DFT results

1. Zn2Mo3O8 [#186]: r2SCAN volumetric mass density 6.36 g/cm³, energy above the convex hull of competing phases -31 meV per atom, E_coh per atom 5.27 eV/atom
2. NiCu6Al8 [Pm-3m]: r2SCAN volumetric mass density 5.46 g/cm³, energy above the convex hull of competing phases 51 meV per atom, E_coh per atom 4.04 eV/atom, density of states at the Fermi level 0.18 per eV per atom
3. YSeS [#14]: r2SCAN volumetric mass density 5.11 g/cm³, E_coh per atom 5.10 eV/atom, density of states at the Fermi level 0.052 per eV per atom
4. Pt3PbSn5 [C2/c]: r2SCAN volumetric mass density 11.03 g/cm³, energy above the convex hull of competing phases 38 meV per atom, E_coh per atom 4.41 eV/atom, density of states at the Fermi level 0.31 per eV per atom
5. Hg3Ga2S6 [#4]: r2SCAN volumetric mass density 5.92 g/cm³, energy above the convex hull of competing phases 25 meV per atom, E_coh per atom 2.73 eV/atom
6. CoHPO3·H2O [#40]: r2SCAN+U+rVV10 volumetric mass density 3.00 g/cm³, energy above the convex hull of competing phases 31 meV per atom
7. HfV2O7 [C2]: r2SCAN volumetric mass density 4.42 g/cm³, energy above the convex hull of competing phases 16 meV per atom, E_coh per atom 6.45 eV/atom
8. La4SiTe3 [#221]: r2SCAN+rVV10 volumetric mass density 6.09 g/cm³, energy above the convex hull of competing phases 53 meV per atom, E_coh per atom 5.25 eV/atom, density of states at the Fermi level 0.43 per eV per atom
9. tetragonal MnFeAs [#129]: r2SCAN volumetric mass density 7.03 g/cm³, energy above the convex hull of competing phases 4 meV per atom, E_coh per atom 3.88 eV/atom, density of states at the Fermi level 0.34 per eV per atom
10. MnTa3S6 [#193]: r2SCAN+rVV10 volumetric mass density 7.29 g/cm³, energy above the convex hull of competing phases -8 meV per atom, E_coh per atom 5.99 eV/atom, density of states at the Fermi level 0.27 per eV per atom
11. FeAlN2 [#156]: r2SCAN volumetric mass density 4.24 g/cm³, energy above the convex hull of competing phases 65 meV per atom, E_coh per atom 5.28 eV/atom
12. RaB2O4 [C2/m]: r2SCAN+rVV10 volumetric mass density 5.94 g/cm³, energy above the convex hull of competing phases 7 meV per atom, E_coh per atom 6.57 eV/atom
13. HfSi2N4 [#166]: r2SCAN+rVV10 volumetric mass density 6.32 g/cm³, E_coh per atom 6.40 eV/atom
14. Co2RhPt [#10]: r2SCAN volumetric mass density 13.32 g/cm³, energy above the convex hull of competing phases 29 meV per atom, E_coh per atom 5.19 eV/atom, density of states at the Fermi level 0.69 per eV per atom
15. spinel CdAl2O4 [Fd-3m]: r2SCAN volumetric mass density 5.21 g/cm³, E_coh per atom 5.50 eV/atom
16. Ba2AlTaO6 [#225]: r2SCAN volumetric mass density 7.58 g/cm³, energy above the convex hull of competing phases 0 meV per atom, E_coh per atom 6.55 eV/atom